Simulation summary

With HSE06 (partly with r²SCAN force constants) + T-matrix and Boltzmann transport, we obtain for a C interstitial defect (C_i) in β-Si3N4 (direction-averaged, q = -2, n_def = 1e20 cm⁻³, carrier-phonon scattering not included) (remark: the same calculation in r2SCAN missed its lab check on dopants that give free carriers; the defect's scattering is probably a little low; this method makes the pure crystal's conductivity far too high) a κ_L (300 K, boundary MFP 20 nm) of 17.5 W/(m K), a κ_L (300 K, boundary MFP 100 nm) of 33.1 W/(m K) and a κ_L (300 K, boundary MFP 1000 nm) of 55.6 W/(m K). With PBEsol (partly with r²SCAN force constants) + T-matrix and Boltzmann transport, we obtain for a Hf substitutional on Ga (Hf_Ga) in GaSb (+1 charge state, excluding phonon scattering by free carriers) (remark: the same calculation in r2SCAN missed its lab check on dopants that give free carriers; the defect's scattering is probably a little low; the host's gap nearly or wholly closes in this functional) a κ_ph (T = 300 K, n_def = 1 × 10¹⁷ cm⁻³) of 29.7 W/(m K), a κ_L at room temperature with 1 × 10¹⁸ defects/cm³ of 27.8 W/(m K), a κ_lat(300 K) at a defect concentration of 1×10¹⁹ cm⁻³ of 20.9 W/(m K), a κ_L at room temperature with 1 × 10²⁰ defects/cm³ of 11.5 W/(m K) and a lattice thermal conductivity (LTC) with 1 × 10^21 defects/cm^3 at room temperature of 4.52 W/(m K). With r²SCAN + T-matrix and Boltzmann transport, we obtain for a Mo substitutional on Si (Mo_Si) in 4H-SiC (4H structure, defect on Si_k with net charge +1 and 1 unpaired electron, carrier scattering not included, mean over crystal directions) (remark: this method missed its lab check on dopants that give free carriers; the defect's scattering is probably a little low; leaves out scattering by the defect's spin or reorientation; rough, as it's largely extrapolated to long waves; rough, as its electronic state depends on the k-points) a lattice thermal conductivity (LTC) with 1 × 10^21 defects/cm^3 at room temperature of 59.5 W/(m K). Calculations on a Se substitutional on O (Se_O) in rutile SnO2 (1×10²⁰ cm⁻³ neutral defects, Se displaced from the lattice site after relaxation) with HSE06 (partly with r²SCAN force constants) + T-matrix and Boltzmann transport (remark: the same calculation in r2SCAN missed its lab check) yield a lattice thermal conductivity perpendicular to the c axis at room temperature of 28.2 W/(m K) and a κ_L ∥ c at room temperature of 42.0 W/(m K). With r²SCAN + T-matrix and Boltzmann transport, we obtain for a Si interstitial defect (Si_i) in monoclinic Ga2O3 (direction-averaged, defect charge +4, carrier-phonon scattering not included) (remark: this method missed its lab check on dopants that give free carriers; the defect's scattering is probably a little low; rough, as a distortion around the defect is nearly unstable) a κ_ph (T = 300 K, n_def = 1 × 10¹⁷ cm⁻³) of 18.7 W/(m K), a κ_L at room temperature with 1 × 10¹⁸ defects/cm³ of 18.3 W/(m K), a κ_lat(300 K) at a defect concentration of 1×10¹⁹ cm⁻³ of 16.1 W/(m K), a κ_L at room temperature with 1 × 10²⁰ defects/cm³ of 9.39 W/(m K) and a lattice thermal conductivity (LTC) with 1 × 10^21 defects/cm^3 at room temperature of 3.84 W/(m K). With r²SCAN + T-matrix and Boltzmann transport, we obtain for a Zr substitutional on In (Zr_In) in InN (direction-averaged, q = +1, n_def = 1e20 cm⁻³, carrier-phonon scattering not included) (remark: this method missed its lab check on dopants that give free carriers; the defect's scattering is probably a little low) a κ_L (300 K, boundary MFP 20 nm) of 11.0 W/(m K), a κ_L (300 K, boundary MFP 100 nm) of 26.9 W/(m K) and a κ_L (300 K, boundary MFP 1000 nm) of 54.6 W/(m K). Calculations on an As substitutional on O (As_O) in m-HfO2 (threefold-coordinated O site, charge state +5, As relaxed off-site into an interstitial–vacancy-like configuration, free-carrier scattering neglected, defect concentration 1×10²⁰ cm⁻³, directionally averaged) with HSE06 (partly with r²SCAN force constants) + T-matrix and Boltzmann transport (remark: the same calculation in r2SCAN missed its lab check on dopants that give free carriers; the host's anharmonic force constants fit less well than usual) yield a κ_L (300 K, defect mass perturbation only) of 12.5 W/(m K). Calculations on a Ni interstitial defect (Ni_i) in ZnO (charge state +2, 2 unpaired electrons, free-carrier scattering neglected, defect concentration 1 × 10²⁰ cm⁻³, directionally averaged) with r²SCAN + T-matrix and Boltzmann transport (remark: this method missed its lab check on dopants that give free carriers; the defect's scattering is probably a little low; leaves out scattering by the defect's spin or reorientation) yield a κ_L (300 K, boundary MFP 20 nm) of 8.13 W/(m K), a κ_L (300 K, boundary MFP 100 nm) of 13.6 W/(m K) and a κ_L (300 K, boundary MFP 1000 nm) of 20.7 W/(m K). Calculations on B on O's site in bixbyite In2O3 (Ia-3) (charge +5, B relaxed off the site, like an interstitial beside a vacancy, no free-carrier scattering, 1e20 defects/cm³) with HSE06 (partly with r²SCAN force constants) + T-matrix and Boltzmann transport (remark: the same calculation in r2SCAN missed its lab check on dopants that give free carriers; the defect's scattering is probably a little low) yield a LTC at room temperature with the defect modelled solely by changes in interatomic force constants of 8.39 W/(m K). Calculations on a Co interstitial defect (Co_i) in AlN (defect charge +1, spin moment 2 μ_B, concentration 1·10²⁰ cm⁻³, neglecting scattering by free electrons and holes) with r²SCAN + T-matrix and Boltzmann transport (remark: this method missed its lab check on dopants that give free carriers; the defect's scattering is probably a little low; leaves out scattering by the defect's spin or reorientation) yield a lattice thermal conductivity perpendicular to the c axis at room temperature of 159 W/(m K) and a κ_L ∥ c at room temperature of 148 W/(m K). Calculations on a Pt substitutional on Ga (Pt_Ga) in ZnInGaO4 (R3m) (ordered model, q = 0, 1 unpaired electron(s), direction-averaged) with PBEsol (partly with r²SCAN force constants) + T-matrix and Boltzmann transport (remark: the same calculation in r2SCAN missed its lab check; leaves out scattering by the defect's spin or reorientation; the real, disordered material conducts heat much less well) yield a κ_ph (T = 300 K, n_def = 1 × 10¹⁷ cm⁻³) of 22.7 W/(m K), a κ_L at room temperature with 1 × 10¹⁸ defects/cm³ of 22.5 W/(m K), a κ_lat(300 K) at a defect concentration of 1×10¹⁹ cm⁻³ of 20.7 W/(m K), a κ_L at room temperature with 1 × 10²⁰ defects/cm³ of 14.7 W/(m K) and a lattice thermal conductivity (LTC) with 1 × 10^21 defects/cm^3 at room temperature of 7.08 W/(m K). Calculations on Se at a substitutional site (Se_Si) in Si (1 × 10²⁰ neutral defects per cubic centimeter) with HSE06 (partly with r²SCAN force constants) + T-matrix and Boltzmann transport (remark: the same calculation in r2SCAN missed its lab check; rough, as its electronic state depends on the k-points; the force constants are rough) yield a κ_L (300 K, boundary MFP 20 nm) of 12.5 W/(m K), a κ_L (300 K, boundary MFP 100 nm) of 21.8 W/(m K) and a κ_L (300 K, boundary MFP 1000 nm) of 32.6 W/(m K). Calculations on interstitial Fe in wurtzite GaN (P63mc) (charge +1, 3 unpaired electrons, no free-carrier scattering, 1e20 defects/cm³, averaged over directions) with r²SCAN + T-matrix and Boltzmann transport (remark: this method missed its lab check on dopants that give free carriers; the defect's scattering is probably a little low; leaves out scattering by the defect's spin or reorientation) yield a κ_L (300 K, massless defect, IFC perturbation only) of 107 W/(m K). Calculations on a Fe interstitial defect (Fe_i) in AlSb (charge q = 0, 2S = 2, n_def = 1×10²⁰ cm⁻³) with PBEsol (partly with r²SCAN force constants) + T-matrix and Boltzmann transport (remark: the same calculation in r2SCAN missed its lab check; leaves out scattering by the defect's spin or reorientation) yield a κ_L (300 K, massless defect, IFC perturbation only) of 28.3 W/(m K). With HSE06 (partly with r²SCAN force constants) + T-matrix and Boltzmann transport, we obtain for a W substitutional on Ga (W_Ga) in GaAs (1 × 10²⁰ cm⁻³ neutral defects, each with 1 unpaired spin) (remark: the same calculation in r2SCAN missed its lab check; leaves out scattering by the defect's spin or reorientation; from a small supercell, whose images affect the defect strongly; the force constants are rough) a κ_L (300 K, boundary MFP 20 nm) of 6.01 W/(m K), a κ_L (300 K, boundary MFP 100 nm) of 11.8 W/(m K) and a κ_L (300 K, boundary MFP 1000 nm) of 20.0 W/(m K). Calculations on Cu on the B site in cubic boron monophosphide (charge state -2, free-carrier scattering neglected) with HSE06 (partly with r²SCAN force constants) + T-matrix and Boltzmann transport (remark: the same calculation in r2SCAN missed its lab check on dopants that give free carriers; from a small supercell, whose images affect the defect strongly) yield a κ_ph (T = 300 K, n_def = 1 × 10¹⁷ cm⁻³) of 530 W/(m K), a κ_L at room temperature with 1 × 10¹⁸ defects/cm³ of 492 W/(m K), a κ_lat(300 K) at a defect concentration of 1×10¹⁹ cm⁻³ of 361 W/(m K), a κ_L at room temperature with 1 × 10²⁰ defects/cm³ of 169 W/(m K) and a lattice thermal conductivity (LTC) with 1 × 10^21 defects/cm^3 at room temperature of 57.8 W/(m K). Calculations on a N interstitial defect (N_i) in InP (1 × 10²⁰ cm⁻³ neutral defects, each with 1 unpaired spin) with HSE06 (partly with r²SCAN force constants) + T-matrix and Boltzmann transport (remark: the same calculation in r2SCAN missed its lab check; leaves out scattering by the defect's spin or reorientation; from a small supercell, whose images affect the defect strongly; rough, as an atom is too loosely held to be harmonic) yield a κ_L (300 K, massless defect, IFC perturbation only) of 27.5 W/(m K). Calculations on W on Ge's site in rutile GeO2 (P42/mnm) (charge +2, no free-carrier scattering, 1e20 defects/cm³) with PBEsol (partly with r²SCAN force constants) + T-matrix and Boltzmann transport (remark: the same calculation in r2SCAN missed its lab check on dopants that give free carriers; the defect's scattering is probably a little low; rough, as a distortion around the defect is nearly unstable) yield a lattice thermal conductivity perpendicular to the c axis at room temperature of 25.7 W/(m K) and a κ_L ∥ c at room temperature of 42.6 W/(m K). With PBEsol (partly with r²SCAN force constants) + T-matrix and Boltzmann transport, we obtain for a Si substitutional on Zr (Si_Zr) in monoclinic ZrO2 (neutral off-site Si, 1e20 cm⁻³ defects, a < b < c axis convention) (remark: the same calculation in r2SCAN missed its lab check; the host's anharmonic force constants fit less well than usual) a lattice contribution to the thermal conductivity parallel to a at room temperature of 8.17 W/(m K), a lattice contribution to the thermal conductivity along [010] at room temperature of 9.60 W/(m K) and a lattice thermal conductivity perpendicular to the ab plane at room temperature of 7.33 W/(m K). Calculations on a Zn interstitial defect (Zn_i) in InAs (+2 charge state, 1 × 10²⁰ defects per cm³, excluding phonon scattering by free carriers) with HSE06 (partly with r²SCAN force constants) + T-matrix and Boltzmann transport (remark: the same calculation in r2SCAN missed its lab check on dopants that give free carriers; the defect's scattering is probably a little low) yield a κ_L (300 K, massless defect, IFC perturbation only) of 18.0 W/(m K). With PBEsol (partly with r²SCAN force constants) + T-matrix and Boltzmann transport, we obtain for a La substitutional on Be (La_Be) in bromellite (BeO) (direction-averaged, q = +1, n_def = 1e20 cm⁻³, carrier-phonon scattering not included) (remark: the same calculation in r2SCAN missed its lab check on dopants that give free carriers; the defect's scattering is probably a little low) a LTC at room temperature with the defect modelled solely by changes in interatomic force constants of 140 W/(m K). With r²SCAN + T-matrix and Boltzmann transport, we obtain for an O substitutional on Ge (O_Ge) in zinc blende GeSi (charge state -1, 1 unpaired e⁻, O relaxed off-site like an interstitial next to a vacancy, ordered model, free-carrier scattering excluded, N_d = 1×10²⁰ cm⁻³) (remark: this method missed its lab check on dopants that give free carriers; leaves out scattering by the defect's spin or reorientation; the real, disordered material conducts heat much less well) a κ_L (300 K, defect mass perturbation only) of 86.3 W/(m K) and a LTC at room temperature with the defect modelled solely by changes in interatomic force constants of 31.4 W/(m K).